| formula | system | functional | remark | φ (uncoated substrate) [eV] |
|---|---|---|---|---|
| pristine (111) facet of Al | ordered monolayer of the thiol C18H38S (R-SH → RS* + ½ H2, R = octadecyl), packing density 3.63 molecules/nm², 1 per supercell | rev-vdW-DF2 | not checked against measurements | 4.27 |
| pristine (111) facet of Ir | ordered monolayer of the phosphonic acid C11H25O3P (R-PO(OH)2 → RPO3H* + ½ H2, R = undecyl), packing density 3.93 molecules/nm², 1 per supercell | BEEF-vdW on rev-vdW-DF2 geometries | not checked against measurements | 5.71 |
| pristine (0001) facet of Re | ordered monolayer of the amine C4H11N (R-NH2 → RNH2*, R = butyl), packing density 3.81 molecules/nm², 1 per supercell | optB88-vdW on rev-vdW-DF2 geometries | not checked against measurements; noisy by about 0.05 eV | 5.26 |
| clean RuO$_2$(110) surface | ordered monolayer of the amine C8H19N (R-NH2 → RNH2*, R = octyl), packing density 5.1 molecules/nm², 2 per supercell | rev-vdW-DF2 | not checked against measurements; r2SCAN+rVV10's magnetism here may be an artefact | 5.70 |
| pristine (111) facet of Au | ordered monolayer of the phosphonic acid C11H25O4P (R-PO(OH)2 → RPO3H* + ½ H2, R = 11-hydroxyundecyl), packing density 3.92 molecules/nm², 2 per supercell | optB88-vdW on rev-vdW-DF2 geometries | not checked against measurements; noisy by about 0.05 eV; without the herringbone reconstruction | 5.51 |
| pristine (0001) facet of Ru | ordered monolayer of the phosphonic acid C12H27O3P (R-PO(OH)2 → RPO3H* + ½ H2, R = dodecyl), packing density 3.17 molecules/nm², 1 per supercell | optB88-vdW on rev-vdW-DF2 geometries | not checked against measurements; noisy by about 0.05 eV | 5.32 |
| bare Pd(111) | ordered monolayer of the phosphonic acid C6H7O3P (R-PO(OH)2 → RPO3H* + ½ H2, R = phenyl), 3.81 molecules per nm², 2 per cell | optB88-vdW on rev-vdW-DF2 geometries | not checked against measurements; r2SCAN+rVV10's magnetism here may be an artefact; noisy by about 0.05 eV | 5.60 |
| bare NiAl(110) | ordered monolayer of the phosphonic acid C7H9O3P (R-PO(OH)2 → RPO3H* + ½ H2, R = benzyl), 4.33 molecules per nm², 2 per cell | optB88-vdW on rev-vdW-DF2 geometries | not checked against measurements; noisy by about 0.05 eV | 4.87 |
| pristine (110) facet of Ta | ordered monolayer of the amine C6H7N (R-NH2 → RNH2*, R = phenyl), packing density 3.72 molecules/nm², 2 per supercell | r²SCAN+rVV10 on rev-vdW-DF2 geometries | not checked against measurements | 5.02 |